Computed values

Crystal & Space group & Theory & Remark & E$_{form}$ [eV per atom] & expt. \\
\hline
LiPO$_2$ & P3m1 & r2SCAN+D3(BJ) & - & -1.53 & - \\
AlInO$_3$ & R$\bar{3}$c & SCAN & doubtful: it includes the strain energy of another functional's geometry & -2.55 & - \\
AgB$_3$P$_3$ & Pm & rSCAN & doubtful: it includes the strain energy of another functional's geometry & 0.15 & - \\
CaPbRu$_2$O$_6$ & I$\bar{4}$2m & DFT-PBEsol & - & -1.45 & - \\
lead diselenite (PbSe$_2$O$_5$) & P2$_1$/c & MACE-MPA-0 (machine-learned potential) & - & -1.11 & - \\
RbW2O6 & Fd-3m & PW91 & doubtful: it includes the strain energy of another functional's geometry & -2.19 & - \\
In$_3$As$_2$Sb & Cm & DFT (r2SCAN) & doubtful: it includes the strain energy of another functional's geometry & -0.32 & - \\
Cs$_2$SnGeCl$_6$ & P4/mmm & r2SCAN+D3(BJ) & doubtful: it includes the strain energy of another functional's geometry & -1.61 & - \\
HfZrTi$_2$O$_8$ & P2 & DFT (LDA) & doubtful: it includes the strain energy of another functional's geometry & -3.71 & - \\
Sc2InN3 & P-3m1 & PW91 & doubtful: it includes the strain energy of another functional's geometry & -1.17 & - \\
BaCaSn$_2$O$_6$ & Fm$\bar{3}$m & DFT-PBEsol & - & -2.24 & - \\
RuPt$_2$NiSi$_4$ & Pm & DFT (r2SCAN) & - & -0.65 & - \\
NaBaZrBiO$_6$ & F$\bar{4}$3m & DFT (r2SCAN) & - & -2.40 & - \\
W$_2$Mn$_3$As$_4$ & P6$_3$/mmc & DFT-PBE & - & 0.07 & - \\
FeCoMnNi & Pmmm & DFT-PBEsol & - & 0.04 & - \\
Nb4P2O & P-6m2 & MACE-MPA-0 (machine-learned potential) & - & -0.82 & - \\
Na$_2$GeWSe$_6$ & R3 & DFT-PBE & doubtful: it includes the strain energy of another functional's geometry & -0.42 & - \\
Eu$_5$Au$_2$In$_4$ & Pbam & PBE+U & - & -0.57 & - \\
B2 FeCo & Pm-3m & DFT (r2SCAN) & - & -0.23 & - \\
In$_3$PAsSb & P3m1 & DFT-PBE & - & -0.16 & - \\
CaPbH$_4$ & P$\bar{6}$m2 & DFT (LDA) & - & -0.15 & - \\
rhombohedral ordered In0.5Ga0.5AlO3 & R3 & WC & - & -2.51 & - \\
SnO & Cmce & SevenNet-0 (machine-learned potential) & doubtful: it includes the strain energy of another functional's geometry & -1.21 & SnO (P4/nmm): formation enthalpy = -280.7 kJ/mol (298 K) \\
SrPbTi$_2$O$_6$ & Pmm2 & DFT-PBE & - & -2.75 & - \\